{"formula": "HfZrO4", "sg": "Pc, monoclinic", "case": "F-Y pair (F_O–Y_Zr), polar orthorhombic phase, Hf and Zr in alternate (001) planes, charge +1, spin 1/2, on the O site with 1 Hf and 2 Zr at a mean 2.11 Å, about C1 symmetry, nucleus: Hf with 7 O at 2.04 to 2.22 Å, 2.17 Å from the atom with the most spin", "xc": "DD-PBE0 on HSE06 geometries", "remark": "a lower, rearranged state exists", "Voronoi atomic spin population ρ [electrons]": -0.017}
{"formula": "GaN", "case": "W interstitial defect (W_i), charge +1, spin 1/2, about Cs symmetry, nucleus: Ga with 4 N at 1.89 to 1.98 Å and 1 W at 2.71 Å, 2.71 Å from the atom with the most spin", "xc": "DD-PBE0 on HSE06 geometries", "Voronoi atomic spin population ρ [electrons]": 0.019}
{"formula": "Ge", "case": "Cu at a substitutional site (Cu_Ge), at the measured lattice, charge -2, spin 1/2, about Cs symmetry, nucleus: Ge with 1 Cu at 2.30 Å and 3 Ge at 2.43 to 2.47 Å, 3.73 Å from the atom with the most spin, mean of 2 alike", "xc": "HSE06 hybrid DFT", "remark": "probably depends on the cell's size; sensitive to the k-mesh", "Voronoi atomic spin population ρ [electrons]": 0.047, "site-projected net spin of s character (PAW sphere) [electrons]": 0.006, "net p-electron spin within the atom's projector augmented-wave sphere [electrons]": 0.021, "d-projected spin magnetization within the atom's PAW sphere [electrons]": 0.002}
{"formula": "monoclinic HfO2", "case": "Zr-Zr pair (Zr_Hf–Zr_Hf), charge -1, spin 1/2, about C1 symmetry, nucleus: Zr with 7 O at 2.10 to 2.27 Å, part of the defect, 3.29 Å from the atom with the most spin", "xc": "HSE06 hybrid DFT", "Voronoi atomic spin population ρ [electrons]": 0.238, "site-projected net spin of s character (PAW sphere) [electrons]": 0.017, "net p-electron spin within the atom's projector augmented-wave sphere [electrons]": 0.001, "d-projected spin magnetization within the atom's PAW sphere [electrons]": 0.170, "f-electron spin density integrated over the atomic PAW sphere [electrons]": 0.001}
{"formula": "diamond cubic Si", "sg": "Fd-3m", "case": "In on Si's site next to interstitial Ni, charge 0, spin 1/2, about Cs symmetry, nucleus: Si with 1 Ni at 2.27 Å and 4 Si at 2.34 to 2.45 Å, 2.27 Å from the atom with the most spin", "xc": "r²SCAN on HSE06 geometries", "Voronoi atomic spin population ρ [electrons]": 0.063}
{"formula": "zircon-type ZrSiO4", "case": "Al-vacancy pair (Al_Si–v_O), charge +2, spin 1/2, about C1 symmetry, nucleus: Si with 4 O at 1.61 to 1.68 Å, 3.31 Å from the atom with the most spin", "xc": "r²SCAN on HSE06 geometries", "Voronoi atomic spin population ρ [electrons]": 0.000}
{"formula": "zinc-blende GaAs", "sg": "F-43m", "case": "interstitial Ta, charge +2, spin 3/2, about Td symmetry, nucleus: Ta with 4 Ga at 2.67 to 2.68 Å and 6 As at 2.84 Å, part of the defect and with the most spin", "xc": "PBEsol on HSE06 geometries", "Voronoi atomic spin population ρ [electrons]": 1.565}
{"formula": "4H-SiC", "sg": "P63mc", "case": "B on Si's site next to Cl on C's site, 4H polytype, charge +1, spin 1/2, on the hexagonal site of C and the quasi-cubic site of Si, about C1 symmetry, nucleus: Si with 4 C at 1.87 to 1.90 Å, 3.14 Å from the atom with the most spin", "xc": "HSE06 hybrid DFT", "Voronoi atomic spin population ρ [electrons]": 0.013, "site-projected net spin of s character (PAW sphere) [electrons]": 0.003, "net p-electron spin within the atom's projector augmented-wave sphere [electrons]": 0.003, "d-projected spin magnetization within the atom's PAW sphere [electrons]": 0.002}
{"formula": "AlN", "case": "Mg-vacancy pair (Mg_Al–v_N), charge -1, spin 1/2, about Cs symmetry, nucleus: Al with 4 N at 1.88 to 1.89 Å, 3.04 Å from the atom with the most spin", "xc": "r²SCAN on HSE06 geometries", "Voronoi atomic spin population ρ [electrons]": 0.009}
{"formula": "monoclinic ZrO2", "sg": "P21/c", "case": "Y on Zr's site, charge 0, spin 1/2, about C1 symmetry, nucleus: Y with 7 O at 2.17 to 2.37 Å, part of the defect, 2.37 Å from the atom with the most spin", "xc": "DD-PBE0 on HSE06 geometries", "remark": "a lower, rearranged state exists", "Voronoi atomic spin population ρ [electrons]": -0.005}
{"formula": "corundum (Al2O3)", "case": "Sc atom occupying an Al lattice site (Sc_Al), charge +1, spin 1/2, about C1 symmetry, nucleus: Al with 6 O at 1.84 to 1.97 Å, 1.92 Å from the atom with the most spin", "xc": "DD-PBE0 on HSE06 geometries", "Voronoi atomic spin population ρ [electrons]": -0.005}
{"formula": "cubic Y2O3", "case": "Al-Si pair (Al_Y–Si_Y), charge 0, spin 1/2, on the Y site with 6 O at a mean 2.28 Å and the Y site with 6 O at a mean 2.28 Å, about C1 symmetry, nucleus: Y with 6 O at 2.22 to 2.79 Å, 3.91 Å from the atom with the most spin", "xc": "r²SCAN on HSE06 geometries", "remark": "this charge is never the stable one", "Voronoi atomic spin population ρ [electrons]": 0.211}
{"formula": "rutile SnO2", "sg": "P42/mnm, tetragonal", "case": "Sc atom occupying a Sn lattice site (Sc_Sn), charge +1, spin 1, about C2v symmetry, nucleus: Sc with 6 O at 2.01 to 2.27 Å, part of the defect, 2.27 Å from the atom with the most spin", "xc": "DD-PBE0 on HSE06 geometries", "Voronoi atomic spin population ρ [electrons]": -0.018}
{"formula": "C", "sg": "Fd-3m", "case": "Rh on C's site, charge 0, spin 1/2, about C3v symmetry, nucleus: Rh with 12 C at 1.83 to 2.57 Å, part of the defect, 1.83 Å from the atom with the most spin", "xc": "DD-PBE0 on HSE06 geometries", "Voronoi atomic spin population ρ [electrons]": 0.284}
{"formula": "HfSiO4", "sg": "I41/amd, tetragonal", "case": "P-H pair (P_Si–H_i), charge -1, spin 1/2, about C1 symmetry, nucleus: Si with 4 O at 1.63 to 1.64 Å, 3.32 Å from the atom with the most spin", "xc": "HSE06 hybrid DFT", "remark": "this charge is never the stable one", "Voronoi atomic spin population ρ [electrons]": 0.020, "net p-electron spin within the atom's projector augmented-wave sphere [electrons]": 0.001, "d-projected spin magnetization within the atom's PAW sphere [electrons]": 0.001}
{"formula": "α-quartz SiO2", "sg": "P3221, trigonal", "case": "Be atom occupying a Si lattice site (Be_Si), charge -1, spin 1/2, about C1 symmetry, nucleus: Si with 4 O at 1.61 Å, 4.25 Å from the atom with the most spin", "xc": "r²SCAN on HSE06 geometries", "Voronoi atomic spin population ρ [electrons]": 0.001}
{"formula": "hexagonal La2O3", "sg": "P-3m1, trigonal", "case": "N-H pair (N_O–H_i), charge -1, spin 1/2, on the O site with 6 La at a mean 2.73 Å, about C3v symmetry, nucleus: La with 7 O at 2.33 to 2.75 Å, 5.87 Å from the atom with the most spin, mean of 3 alike", "xc": "HSE06 hybrid DFT", "remark": "this charge is never the stable one", "Voronoi atomic spin population ρ [electrons]": 0.004, "d-projected spin magnetization within the atom's PAW sphere [electrons]": 0.002, "f-electron spin density integrated over the atomic PAW sphere [electrons]": 0.001}
{"formula": "GaP", "case": "Ti atom occupying a Ga lattice site (Ti_Ga), charge 0, spin 1/2, about D2 symmetry, nucleus: Ga with 4 P at 2.36 to 2.37 Å, 3.88 Å from the atom with the most spin, mean of 4 alike", "xc": "DD-PBE0 on HSE06 geometries", "Voronoi atomic spin population ρ [electrons]": -0.001}